formula  symmetry  case  method  remark  result
excess carbon atom in a-Ir45Ta55  -  in one cell, at the most stable site, with nearby atoms Ta 2.09, Ta 2.11, Ta 2.16, Ta 2.20, Ta 2.27, Ta 2.34 Å away  r2SCAN  a learned potential made the glass  lowest of the three normal-mode frequencies of carbon in a rigid host 518 cm-1; C vibrational frequency (host atoms fixed, middle of three modes) 586 cm-1; vibration frequency of the stiffest of the three carbon modes in a static host 749 cm-1
wurtzite GaN  P63mc  Li–Zn defect pair (Li_Ga–Zn_Ga), charge -1, spin 1, about Cs symmetry, nucleus: N with 3 Ga at 1.95 Å and 1 Li at 2.28 Å, with the most spin  DD-PBE0 on HSE06 geometries  -  ¹⁴N isotropic hyperfine coupling constant 11.7 MHz; axial part b of the ¹⁴N hyperfine interaction (A∥ = a_iso + 2b) 17.1 MHz; ¹⁴N quadrupole coupling constant e²qQ/h 4.02 MHz; atomic spin population (Voronoi partitioning) 0.731 electrons
gaseous TiOF2  -  name: difluorooxotitanium  binary-encounter-Bethe (BEB) theory on G0W0 levels//ωB97X-D3(BJ)  not checked against measurements  200 eV total electron ionisation (EI) cross-section 6.55 Å²; 500 eV total electron ionisation (EI) cross-section 4.29 Å²; 1000 eV total electron ionisation (EI) cross-section 2.72 Å²
Ga-Zn-O in the amorphous phase (Ga:Zn at. ratio 1:5)  -  O atom (bonded to 4 Zn; 3.11 Å from the defect) at an O vacancy holding one H (charge +1; as H on metal; the missing O was bonded to 1 Ga and 2 Zn; nearest metals Zn at 1.7 Å, Zn at 1.9 Å, Ga at 2.4 Å, Zn at 2.8 Å and Zn at 2.8 Å)  r2SCAN  not checked against measurements; a learned potential made the glass; without the cell's charged background, about 0.2 eV higher per unit of positive charge; with the core hole its sign may differ  O 1s binding energy shift without final-state effects, relative to the O average in the defect-free film 0.08 eV; initial-state contribution to the O 1s binding energy shift, referenced to the same atom with no defect present 0.15 eV
amorphous In-Ga-Zn oxide (In:Ga:Zn = 5:1:6)  -  O atom (bonded to 1 In and 3 Zn; to 1 In and 2 Zn without the defect; 3.93 Å from the defect) at interstitial H (charge +1; as a hydroxyl; nearest metals Zn at 2.2 Å, In at 2.5 Å, Zn at 2.5 Å, In at 2.5 Å and In at 2.6 Å)  r2SCAN  such values missed their lab check; a learned potential made the glass  C_Q(¹⁷O) -3.11 MHz; η (EFG) 0.45
gas-phase dissociative electron attachment e⁻ + Hf(allyl)(NMe2)3 → Hf(allyl)(NMe2)2⁻ + NMe2  -  -  r2SCAN-D4//ωB97X-D3(BJ)  not checked against measurements  0 K thermochemical threshold energy 3.00 eV
tetragonal SrTiO3  -  Os at the Ti position, net spin 2 μB at charge 0 and 1 μB at charge -1  HSE06  the carrier changes its orbital on the way; depends on the cell's size; may include a distortion of the host itself; from an extrapolated curve; such barriers missed their lab check, and real ones can be far lower  classical barrier to hole trapping by the defect in charge state -1, from configuration-coordinate curves 1.75 eV
amorphous In-Ga-Zn oxide (In:Ga:Zn = 1:4:1)  -  In atom (bonded to 6 O; 3.50 Å from the defect) at an O vacancy (charge +2; the missing O was bonded to 1 In and 2 Ga; nearest metals Ga at 2.1 Å, In at 2.1 Å, Ga at 2.6 Å, Ga at 3.0 Å and In at 3.5 Å)  r2SCAN  not checked against measurements; a learned potential made the glass; without the cell's charged background, about 0.2 eV higher per unit of positive charge; with the core hole its sign may differ  In 1s binding energy shift without final-state effects, relative to the In average in the defect-free film -0.25 eV; initial-state contribution to the In 1s binding energy shift, referenced to the same atom with no defect present 0.01 eV